Computed values

tetragonal KNaCuAsO4 (I-4); DD-RSH-CAM with spin-orbit coupling; calculated E_g: 4.78 eV